First-principles data

Y2ZnAl in P4/mmm, (110) surface, 10.0 Å film by WC -> calculated band-gap energy 0.00 eV
ZrMn₂Ge₂ (100) in I4/mmm, 5.6-Å-thick slab by PBEsol -> calculated band-gap energy 0.00 eV
Sn₂InAu₄ (010) in Pbam, 15.6-Å-thick slab by HSE03 -> calculated band-gap energy 0.00 eV
GaIrSrBa in Cm by r2SCAN -> calculated band-gap energy 0.00 eV
Zn₂ZrY, (110) slab, with a thickness of about 7 Å, orientation given in the ordered crystal's own axes by WC -> calculated band-gap energy 0.00 eV
ScLaSe₂ (112̄0) in R3̄m, 7.9-Å-thick slab by HSE12s -> calculated band-gap energy 0.00 eV
Sn₂CaK₂S₄ (010) in C2/m, 6.0-Å-thick slab by N12-SX -> calculated band-gap energy 2.65 eV
AlGeP (112̄0) in P3m1, 3.9-Å-thick slab by HSEsol -> calculated band-gap energy 1.62 eV
SnNbHf (001) in I4/mmm, 15.2-Å-thick slab by PBEsol -> calculated band-gap energy 0.00 eV
PdSr₂ (101) in I4/mcm, 5.1-Å-thick slab by HSE12s -> calculated band-gap energy 0.00 eV
CuCs₅Sb₂ (112̄0) in R3̄m, 15.9-Å-thick slab by HSE03 -> calculated band-gap energy 0.51 eV
NbS₂H in R3m by PBEsol+DMFT -> calculated band-gap energy 1.79 eV